Simulation summary

* NaLaSe2O8 (P-1, #2): r²SCAN effective electron mass at 20° to the [110] direction 0.59 m₀, me* (3° from [001]) 0.68 m₀, effective electron mass at 12° to the [1−10] direction 0.69 m₀
* PuLiN2 (I4_1/amd, #141): r²SCAN site-resolved magnetic moment (Pu) 2.99 μ_B, site-resolved magnetic moment (N) -0.23 μ_B
* IrRhRuTa (Pmmm, #47): r²SCAN elastic stiffness constant C44 224 GPa, elastic stiffness constant C55 232 GPa, elastic stiffness constant C66 239 GPa
* Nb2Fe3Co (P63/mmc): r²SCAN spontaneous magnetization 1.27 T, spin polarisation P(EF) 18 %
* TaTmEu2O6 (C2/m, #12): HSE (remark: 4f levels left out) theoretical Eg (direct) 1.95 eV
* VMo2CoP4 (P-3m1): r²SCAN shear modulus μ 130 GPa, Young modulus 317 GPa, Poisson's ratio ν 0.22, density 6.51 g/cc, B 181 GPa, universal anisotropy index A^U 0.48
* CeCoAl (C2/m): r²SCAN L* (CIELAB colour) 76, a* -1, b* 3, CIELAB chroma C* 3
* InIr2Mg3La3 (P-62m, #189): r²SCAN E_f -0.55 eV/atom